Calculated properties

clean anatase TiO2 (001) slab, etch step *TiF2 + HF(g) → *TiF2-F + H (on 1 F) (HF splitting its H-F bond; once the site has reacted with 2 HF), simulation cell with a 1.28 nm² cross-section parallel to the surface
functional: r2SCAN+rVV10
remark: the saddle may be that of another motion; the surface is metastable, as it has a lower form
interatomic Ti-F distance in the activated complex (bond made by the reaction): 3.84 Å
interatomic F-H distance in the activated complex (bond cleaved by the reaction): 1.00 Å
lower limit of the imaginary vibrational frequency at the transition state: 176 1/cm

wurtzite GaN (P63mc), Cd on Ga's site next to a vacancy of Ga, net spin 2 μB at charge 0 and 3 μB at charge -1, in a metastable form at charge 0
functional: HISS
remark: the same atoms are lower as another defect; may be a broken-symmetry spin state; the spin is unsure; the carrier changes its orbital on the way; such barriers missed their lab check, and real ones can be far lower
Marcus barrier for hole capture in charge state -1: 0.29 eV

A-lanthanum oxide, cobalt on the lanthanum site, charge -2, spin 1, about C1 symmetry, nucleus: O with 1 Co at 2.29 Å and 5 La at 2.54 to 2.84 Å, 2.29 Å from the atom with the most spin
functional: HSE06
¹⁷O HFC principal value A_ii (lowest in magnitude): -9.03 MHz
¹⁷O principal hyperfine coupling constant (middle by magnitude): -9.42 MHz
¹⁷O HFC principal value A_ii (greatest in magnitude): -18.6 MHz
core-polarization contribution to the ¹⁷O isotropic hyperfine coupling constant: 2.11 MHz

non-crystalline In-Ga oxide of metal composition In:Ga = 1:5, Ga atom (with a share of the trapped electrons; neighbours O at 1.93, 1.97 and 2.00 Å; nearest metal Ga at 3.08 Å; 2.16 Å from the defect) at interstitial H (charge -1; as a hydroxyl; nearest metals Ga at 2.2 Å, Ga at 2.3 Å, In at 2.7 Å, Ga at 3.3 Å and Ga at 3.6 Å)
functional: LAK on r2SCAN geometries
remark: such values missed their lab check; a learned potential made the glass; the structure isn't a minimum in HSE06; it may ionize in a larger cell; metals trap two of the electrons, and in HSE06 such forms are almost never as stable as charge +1
⁷¹Ga QCC (C_Q): -24.3 MHz
quadrupolar asymmetry: 0.48

gaseous Sn(NHMe)(NEtMe), name: (ethylmethylamido)(methylamido)tin
functional: binary-encounter-Bethe (BEB) theory on G0W0 levels//ωB97X-D3(BJ)
remark: not checked against measurements
total electron-impact ionization cross section Q_ion(8 eV): 0.0164 Å²
total electron-impact ionization cross section Q_ion(10 eV): 0.834 Å²
total electron-impact ionization cross section Q_ion(12 eV): 2.04 Å²
total electron-impact ionization cross section Q_ion(15 eV): 4.44 Å²
total electron-impact ionization cross section Q_ion(20 eV): 9.40 Å²
total electron-impact ionization cross section Q_ion(30 eV): 16.2 Å²

a free-standing (111) film of 5 cation layers cut from cubic (Fm-3m) HfO2, with 2 × (O replaced by NH) on each face per 44 Å² cell
functional: r2SCAN+rVV10
remark: not checked against measurements; the film left that phase as it relaxed, and what it became depends on the search
layer-averaged bond length for cation layer 1 (layer 1 outermost, both faces averaged): 2.180 Å
layer-averaged bond length for cation layer 2 (layer 1 outermost, both faces averaged): 2.151 Å
layer-averaged bond length for cation layer 3 (layer 1 outermost, both faces averaged): 2.151 Å

PtF6 on the Si-terminated PtSi(011) surface (axes b < a < c) with a precoverage of 2.5 H per nm², 1.58 nm² of surface per periodic cell
functional: rev-vdW-DF2
remark: it may split as it lands
nearest surface Si distance from adsorbate F: 1.68 Å
longest Pt-F bond length in the adsorbate: 2.23 Å

HfSiO4 (I41/amd), Ir on Si's site
functional: DD-RSH-CAM
ZPL (h⁺ capture at q = -1): 4.78 eV
relaxation energy for hole capture in charge state -1: 0.90 eV
⟨ħω⟩ (h⁺ capture, initial q = -1): 86 meV
lower bound on the HR factor for hole capture at charge -1: 10.4
classical activation barrier to radiationless hole capture at a centre of charge -1: 4.21 eV
luminescence peak if a centre of charge -1 captures a hole radiatively: 3.88 eV

gas-phase dissociation PtCl2(cod) → PtCl2 + cod, cod: 1,5-cyclooctadiene
functional: B2GP-PLYP-D3(BJ)//ωB97X-D3(BJ)
remark: not checked against measurements
dissociation energy at 0 K: 3.78 eV

amorphous In-Ga-Zn oxide (In:Ga:Zn = 2:3:1), O atom (bonded to 1 In and 2 Ga; 3.40 Å from the defect) at interstitial H (charge -1; as H on metal; nearest metals Ga at 1.7 Å, Zn at 1.8 Å, Ga at 2.7 Å, Ga at 3.1 Å and In at 3.2 Å)
functional: HSE06 on r2SCAN geometries
remark: such values missed their lab check; a learned potential made the glass; usually not the lowest form at this charge
¹⁷O quadrupolar coupling constant C_Q: 6.13 MHz

Ta substituting for Al at the coincidence interface of NiAl(110) with O-terminated α-quartz SiO2(0001), substituting for Al 1.2 Å from the interface plane, one solute atom per 1.74 nm², matched at 15:8 surface cells, rotated by 30°, SiO2 strained by 2.9% and 0.8%
functional: r2SCAN
remark: not checked against measurements; an idealized interface, with no sites tried inside the SiO2; the partner has distorted
E_seg vs. substitutional solute in bulk NiAl (E_seg < 0: segregation favored): -0.87 eV

0.25 ML O(fcc)/Ir(111)-(2×2), Br atom (bonded to 3 Ir of the surface; Br-surface Ir 2.54 to 2.80 Å) of reacted SiBr4 (split into Br2Si (on Ir and O) and 2 × Br (on Ir)), adsorbate coverage of 0.98 per nm²
functional: RPBE ΔSCF on r2SCAN+rVV10 geometries
remark: not checked against measurements; other products may be lower
Br 3d5/2 BE shift (after adding the work function of the surface without adsorbates, reference: Br attached to Si in SiBr4 vapor): -2.35 eV

hydroxylated monoclinic ZrO2(-111) slab carrying 4.5 bridging OH groups per square nanometer, band of the Zr-O stretch of O bonded to Hf and Zr (mixed with the antisymmetric Zr-O stretch of O bonded to Hf and three Zr; one mode per cell) at the reacting site before the step O-H* + O-HfCl3* → (O)2HfCl2* + HCl (earlier: HfCl4 binds at O-H and loses Cl as HCl), cell covering 1.3 square nanometres
functional: r2SCAN+rVV10
remark: not checked against measurements; less sure, as it couples to atoms that were held
infrared intensity I_⊥ (per cell, field perpendicular to the surface plane): 23 km/mol

AlI3 on Al/Ni-terminated NiAl(110) with 3.0 Me-amd nm⁻² preadsorbed, 1.64 nm² cell, Me-amd: N,N'-dimethylacetamidinate
functional: RPBE//rev-vdW-DF2
remark: the same calculation in rev-vdW-DF2 missed its lab check on clean surfaces; a pose with a barely broken bond is lower; an adsorbed state may be short-lived; it may split as it lands; the clean surface's cell may differ in width; it binds differently on the clean surface
coverage-induced change in adsorption energy from the clean surface (positive if weaker): 0.97 eV

quartz (silica) (P3_221, trigonal), defect pair of sulfur on the oxygen site and tin on the silicon site, overall spin moment 0 μB when the defect charge is +2, 1 μB when it is +1, metastable arrangement when it is +2
functional: DD-r2SCAN
remark: it has rearranged away from the named sites; one charge is never the lowest (negative U); a lower electronic state was found; such values missed their lab check
E_em for electron capture at q = +2 (vertical, if radiative): 4.65 eV
vertical excitation energy from the VBM to the defect level, initial charge state +2: 5.93 eV

alpha-Al2O3 (R-3c), C on O's site, net spin 0 μB at charge +6 and 1 μB at charge +5, in a metastable form at charge +5
functional: DD-r2SCAN
remark: it has rearranged away from the named sites; one charge is never the lowest (negative U); the same atoms are lower as another defect; an unsure charge correction
transition level ε(6+/5+) measured from the VBM: 3.71 eV
transition level ε(6+/5+) measured down from the CBM: 6.44 eV